Relaxed structures from a DFT study of Ag on Al's site in InAl3P4 (P-43m)

They can include metastable forms and reference structures, such as a clean host or a free molecule. Learned potentials proposed many of the starting structures, and made any amorphous part.

A periodic cell (1 Ag, 17 Al, 6 In and 24 P atoms), relaxed in HSE06:
48
Lattice="-5.5794 -5.5794 5.5794 -5.5794 5.5794 5.5794 -5.5794 0 -11.1589" pbc="T T T"
P -7.031 -1.407 -9.682
P -9.669 -1.441 -7.033
P -7.165 1.538 -6.936
Al -8.26 -2.779 -5.661
In -5.582 0.071 -5.613
In -11.158 -5.506 -5.549
Al -8.479 2.807 -5.497
P -9.576 -4.041 -4.22
P -6.994 -1.446 -4.15
P -9.756 1.396 -4.077
Ag -11.163 -2.808 -2.791
Al -8.364 -0.054 -2.788
Al -2.791 -0.019 -2.788
Al -11.159 2.804 -2.79
Al -5.615 2.782 -2.819
P -12.563 1.397 -1.505
P -7.057 1.446 -1.472
P -9.708 4.172 -1.478
P -7.002 -4.112 -1.436
P -9.584 -1.538 -1.371
P -4.119 -1.465 -1.441
In -11.137 -0.075 -0.028
In -5.598 -0.006 -0.009
Al -8.386 2.801 -0.026
Al -8.289 -2.814 0.084
P -9.703 1.44 1.428
P -4.16 1.467 1.441
P -7.043 4.116 1.443
P -9.696 -4.13 1.473
P -6.994 -1.451 1.508
P -12.649 -1.44 1.457
Al -5.547 -2.792 2.818
Al -8.373 0.005 2.789
Al -13.935 0.067 2.787
Al -2.803 0.066 2.792
Al -11.138 2.787 2.781
Al -5.606 2.787 2.8
P -7.045 -4.126 4.107
P -9.749 -1.454 4.072
P -4.168 4.133 4.149
P -7.041 1.439 4.151
Al -8.454 -2.815 5.498
In -5.603 -0.076 5.604
In -11.14 -0.006 5.588
Al -8.355 2.801 5.607
P -7.161 -1.536 6.949
P -9.685 1.449 7.053
Al -8.378 -0.052 8.364

A periodic cell (1 Ag, 17 Al, 6 In and 24 P atoms), relaxed in HSE06:
48
Lattice="-5.5794 -5.5794 5.5794 -5.5794 5.5794 5.5794 -5.5794 0 -11.1589" pbc="T T T"
P -7.048 -1.438 -9.688
P -9.717 -1.484 -7.007
P -7.185 1.437 -7.007
Al -8.301 -2.784 -5.597
In -5.569 0.049 -5.641
Al -8.44 2.796 -5.56
In -11.169 -5.528 -5.521
In -11.171 -0.052 -5.536
P -9.558 -4.139 -4.146
P -6.985 -1.427 -4.148
P -9.734 1.436 -4.105
Ag -11.163 -2.808 -2.79
Al -8.318 0.022 -2.813
Al -2.791 0 -2.788
Al -11.161 2.799 -2.79
P -4.116 -1.46 -1.456
P -12.588 1.439 -1.473
P -7.019 1.478 -1.466
P -9.691 4.137 -1.471
P -7 -4.136 -1.45
P -9.558 -1.437 -1.442
Al -8.311 -2.801 0.019
In -11.148 -0.052 -0.047
In -5.595 -0.007 -0.018
Al -8.375 2.791 -0.009
P -9.69 -4.129 1.435
P -12.602 -1.482 1.428
P -9.71 1.435 1.431
P -7.019 -1.443 1.474
P -4.164 1.445 1.453
P -7.044 4.125 1.454
Al -11.146 -2.794 2.766
Al -5.597 -2.792 2.813
Al -13.887 -0.017 2.789
Al -8.371 0.007 2.79
Al -2.854 -0.017 2.79
Al -11.144 2.787 2.779
Al -5.602 2.788 2.801
P -7.051 -4.126 4.147
P -9.72 -1.447 4.103
P -4.175 4.149 4.147
P -7.033 1.434 4.15
Al -8.43 -2.799 5.563
In -11.143 -0.008 5.593
Al -8.365 2.791 5.591
P -7.182 -1.433 7.021
P -9.724 1.478 7.046
Al -8.423 0.023 8.391

A periodic cell (InAl3P4), relaxed in DD-RSH-CAM:
{"group": "P-43m", "cell": {"a": 5.579}, "sites": [["Al", "3c", 0, 0.5, 0.5], ["In", "1a", 0, 0, 0], ["P", "4e", 0.261, 0.261, 0.261]]}

The host's own cell (InAl3P4), relaxed in DD-RSH-CAM with the lattice held:
{"group": "P-43m", "cell": {"a": 5.579}, "sites": [["Al", "3c", 0, 0.5, 0.5], ["In", "1a", 0, 0, 0], ["P", "4e", 0.2612, 0.2612, 0.2612]]}

A periodic cell (1 Ag, 17 Al, 6 In and 24 P atoms, charge +1, net moment 1 μB), relaxed in DD-RSH-CAM:
48
Lattice="-5.5794 -5.5794 5.5794 -5.5794 5.5794 5.5794 -5.5794 0 -11.1589" pbc="T T T"
P -7.042 -1.416 -9.675
P -9.699 -1.461 -7.018
P -7.236 1.509 -6.967
Al -8.253 -2.755 -5.652
In -5.546 0.089 -5.644
In -11.181 -5.493 -5.516
In -11.17 -0.072 -5.525
Al -8.48 2.838 -5.496
P -9.513 -4.069 -4.183
P -6.98 -1.419 -4.166
P -9.748 1.423 -4.083
Ag -11.165 -2.891 -2.784
Al -8.318 0.007 -2.824
Al -2.785 -0.013 -2.786
Al -11.155 2.821 -2.788
P -6.979 -4.115 -1.453
P -4.109 -1.465 -1.452
P -12.559 1.428 -1.491
P -7.034 1.466 -1.47
P -9.687 4.16 -1.478
P -9.552 -1.491 -1.436
Al -8.283 -2.827 0.043
In -11.138 -0.065 -0.044
In -5.595 -0.011 -0.015
Al -8.37 2.799 -0.018
P -9.688 1.434 1.426
P -9.679 -4.117 1.46
P -12.608 -1.456 1.453
P -7.014 -1.452 1.484
P -4.179 1.463 1.46
P -7.042 4.113 1.461
Al -11.154 -2.796 2.774
Al -5.579 -2.795 2.813
Al -13.882 0.023 2.806
Al -8.368 -0.004 2.792
Al -2.854 0.018 2.774
Al -11.125 2.795 2.766
Al -5.615 2.788 2.824
P -7.053 -4.114 4.129
P -9.718 -1.452 4.104
P -7.051 1.426 4.172
P -4.181 4.153 4.17
Al -8.453 -2.832 5.545
In -11.139 -0.008 5.6
Al -8.364 2.803 5.609
P -7.195 -1.491 7.03
P -9.698 1.466 7.059
Al -8.419 0.01 8.421

A periodic cell (1 Ag, 17 Al, 6 In and 24 P atoms, net moment 2 μB), relaxed in DD-RSH-CAM:
48
Lattice="-5.5794 -5.5794 5.5794 -5.5794 5.5794 5.5794 -5.5794 0 -11.1589" pbc="T T T"
P -7.051 -1.44 -9.682
P -9.724 -1.485 -7.001
P -7.196 1.433 -7.005
Al -8.303 -2.787 -5.6
In -5.565 0.051 -5.639
Al -8.437 2.793 -5.556
In -11.173 -5.527 -5.523
In -11.182 -0.05 -5.53
P -6.992 -1.433 -4.151
P -9.549 -4.144 -4.149
P -9.733 1.439 -4.103
Ag -11.162 -2.816 -2.791
Al -8.309 0.031 -2.818
Al -2.79 -0.007 -2.789
Al -11.161 2.799 -2.79
P -6.998 -4.13 -1.462
P -4.118 -1.464 -1.458
P -9.544 -1.435 -1.451
P -12.59 1.442 -1.478
P -7.011 1.483 -1.467
P -9.689 4.137 -1.477
In -11.139 -0.048 -0.055
Al -8.307 -2.804 0.01
In -5.593 -0.01 -0.009
Al -8.37 2.795 -0.015
P -9.677 -4.124 1.438
P -12.595 -1.482 1.423
P -9.699 1.442 1.429
P -7.029 -1.452 1.482
P -4.163 1.451 1.465
P -7.041 4.118 1.457
Al -11.14 -2.795 2.757
Al -5.604 -2.793 2.821
Al -13.881 -0.022 2.782
Al -8.372 0.007 2.79
Al -2.86 -0.022 2.797
Al -11.142 2.789 2.77
Al -5.603 2.79 2.811
P -7.065 -4.121 4.143
P -9.714 -1.456 4.096
P -7.045 1.442 4.151
P -4.168 4.144 4.15
Al -8.434 -2.801 5.572
In -11.143 -0.01 5.587
Al -8.371 2.796 5.596
P -7.196 -1.432 7.031
P -9.73 1.485 7.049
Al -8.432 0.031 8.396

A periodic cell (1 Ag, 17 Al, 6 In and 24 P atoms, charge -2), relaxed in DD-RSH-CAM:
48
Lattice="-5.5794 -5.5794 5.5794 -5.5794 5.5794 5.5794 -5.5794 0 -11.1589" pbc="T T T"
P -7.041 -1.44 -9.693
Al -8.397 -0.021 -8.31
P -9.722 -1.498 -6.999
P -7.128 1.394 -6.991
Al -8.348 -2.849 -5.568
In -5.635 -0.004 -5.594
Al -8.393 2.73 -5.589
P -9.614 -4.184 -4.166
P -7.04 -1.477 -4.092
P -9.723 1.442 -4.097
Ag -11.164 -2.794 -2.792
Al -5.594 -2.79 -2.766
Al -2.791 0.008 -2.789
Al -11.16 2.787 -2.79
Al -8.356 0.009 -2.746
P -7.053 -4.131 -1.451
P -12.597 1.445 -1.483
P -7.001 1.498 -1.46
P -9.7 4.138 -1.463
P -9.605 -1.406 -1.407
P -4.124 -1.449 -1.447
Al -8.357 -2.743 0.007
In -16.685 -0.005 0.014
In -11.123 -0.019 -0.028
In -5.588 0.009 0.01
Al -8.38 2.8 -0.01
P -9.69 -4.142 1.428
P -12.597 -1.494 1.417
P -7.037 4.133 1.446
P -7.023 -1.446 1.499
P -4.112 1.45 1.453
P -9.716 1.485 1.469
Al -11.141 -2.79 2.743
Al -13.926 -0.022 2.73
Al -5.603 -2.79 2.836
Al -8.372 0.032 2.791
Al -5.57 2.791 2.767
P -9.719 -1.449 4.082
P -7.029 1.488 4.111
P -4.121 4.101 4.093
P -7.051 -4.142 4.153
Al -8.383 -2.744 5.575
In -11.15 0.01 5.567
In -5.614 -0.017 5.599
Al -8.363 2.801 5.592
P -7.133 -1.401 6.982
P -9.738 1.496 7.043
Al -8.383 0.008 8.327

A periodic cell (1 Ag, 17 Al, 6 In and 24 P atoms, charge -1, net moment 1 μB), relaxed in DD-RSH-CAM:
48
Lattice="-5.5794 -5.5794 5.5794 -5.5794 5.5794 5.5794 -5.5794 0 -11.1589" pbc="T T T"
P -7.047 -1.429 -9.68
Al -8.392 0.026 -8.33
P -9.702 -1.476 -7.025
P -7.137 1.448 -6.954
In -11.159 -5.538 -5.552
Al -8.309 -2.803 -5.613
In -5.596 0.028 -5.602
Al -8.432 2.756 -5.55
P -9.582 -4.127 -4.191
P -7.006 -1.463 -4.128
P -9.742 1.425 -4.086
Ag -11.154 -2.792 -2.797
Al -8.358 -0.027 -2.784
Al -2.793 -0.009 -2.793
Al -11.171 2.787 -2.789
Al -5.599 2.784 -2.821
P -4.123 -1.461 -1.452
P -12.602 1.42 -1.495
P -7.045 1.464 -1.466
P -9.706 4.142 -1.481
P -7.004 -4.129 -1.443
P -9.576 -1.473 -1.383
Al -8.313 -2.8 0.046
In -11.152 -0.056 -0.038
In -5.596 -0.003 -0.003
Al -8.386 2.804 -0.019
P -12.636 -1.474 1.442
P -9.71 1.448 1.432
P -4.145 1.455 1.449
P -7.039 4.117 1.449
P -9.695 -4.129 1.461
P -7.018 -1.448 1.499
Al -5.581 -2.794 2.819
Al -13.923 0.019 2.776
Al -8.374 0.02 2.791
Al -11.15 2.782 2.785
Al -5.583 2.797 2.792
P -7.063 -4.124 4.123
P -9.736 -1.456 4.07
P -7.036 1.47 4.125
P -4.148 4.13 4.14
Al -8.427 -2.774 5.542
In -11.138 -0.01 5.585
In -5.611 -0.038 5.593
Al -8.362 2.802 5.595
P -7.148 -1.455 6.95
P -9.711 1.475 7.046
Al -8.387 -0.029 8.335

A periodic cell (1 Ag, 17 Al, 6 In and 24 P atoms, charge +2, net moment 2 μB), relaxed in DD-RSH-CAM with forces of up to 0.12 eV/Å left:
48
Lattice="-5.5794 -5.5794 5.5794 -5.5794 5.5794 5.5794 -5.5794 0 -11.1589" pbc="T T T"
P -9.711 -1.473 -7.015
P -7.222 1.446 -7.019
Al -8.296 -2.757 -5.619
In -5.518 0.061 -5.646
In -11.149 -0.063 -5.523
Al -8.442 2.853 -5.538
P -9.565 -4.169 -4.204
P -6.999 -1.416 -4.16
P -9.722 1.442 -4.108
Ag -11.171 -2.799 -2.778
Al -8.304 0.04 -2.826
Al -2.791 -0.018 -2.795
Al -11.161 2.804 -2.79
Al -14.018 0.034 -2.713
P -6.998 -4.11 -1.466
P -4.108 -1.466 -1.455
P -12.581 1.444 -1.468
P -7.019 1.484 -1.463
P -9.686 4.134 -1.486
P -9.554 -1.404 -1.407
Al -8.299 -2.817 0.032
In -11.136 -0.011 -0.013
In -5.603 -0.031 -0.03
In -0.053 0.035 0.027
Al -8.366 2.796 -0.009
P -9.679 -4.119 1.448
P -12.583 -1.469 1.439
P -9.679 1.453 1.449
P -1.467 -1.453 1.469
P -7.019 -1.447 1.48
P -4.186 1.45 1.453
P -7.04 4.111 1.464
Al -2.871 -0.032 2.724
Al -11.14 -2.8 2.774
Al -5.597 -2.797 2.802
Al -13.883 -0.013 2.805
Al -8.368 -0.008 2.792
Al -11.126 2.8 2.769
Al -5.614 2.775 2.815
P -7.059 -4.123 4.119
P -9.71 -1.448 4.111
P -7.049 1.417 4.171
P -4.177 4.139 4.154
Al -8.452 -2.859 5.539
In -11.153 -0.015 5.593
Al -8.373 2.784 5.599
P -7.219 -1.465 7.036
P -9.714 1.465 7.049

A periodic cell (1 Ag, 17 Al, 6 In and 24 P atoms, charge +2), relaxed in DD-RSH-CAM with forces of up to 0.11 eV/Å left:
48
Lattice="-5.5794 -5.5794 5.5794 -5.5794 5.5794 5.5794 -5.5794 0 -11.1589" pbc="T T T"
P -7.057 -1.434 -9.669
P -9.721 -1.476 -7.007
P -7.248 1.483 -7.025
In -5.52 0.095 -5.679
Al -8.264 -2.744 -5.634
In -11.223 -5.477 -5.479
In -11.171 -0.082 -5.509
Al -8.475 2.838 -5.529
P -6.973 -1.396 -4.194
P -9.494 -4.089 -4.121
P -9.744 1.432 -4.108
Al -8.279 0.057 -2.867
Ag -11.173 -2.818 -2.779
Al -2.792 -0.017 -2.786
Al -11.154 2.814 -2.794
P -6.96 -4.139 -1.461
P -9.49 -1.471 -1.49
P -4.12 -1.48 -1.471
P -12.57 1.438 -1.48
P -7.025 1.48 -1.473
P -9.678 4.143 -1.488
In -11.152 -0.089 -0.082
Al -8.266 -2.857 0.017
In -5.6 -0.02 -0.03
Al -8.37 2.793 -0.018
P -9.674 -4.112 1.44
P -12.594 -1.48 1.43
P -9.688 1.41 1.413
P -7.025 -1.458 1.463
P -4.21 1.447 1.464
P -7.049 4.109 1.465
Al -11.139 2.789 2.743
Al -11.13 -2.8 2.775
Al -5.599 -2.803 2.805
Al -13.846 -0.021 2.823
Al -8.371 -0.03 2.79
Al -2.893 -0.015 2.756
Al -5.628 2.785 2.835
P -7.066 -4.105 4.139
P -9.71 -1.461 4.119
P -7.066 1.406 4.176
P -4.198 4.176 4.183
Al -8.471 -2.849 5.57
In -11.136 -0.022 5.605
Al -8.374 2.798 5.601
P -7.233 -1.468 7.072
P -9.712 1.476 7.053
Al -8.457 0.051 8.44
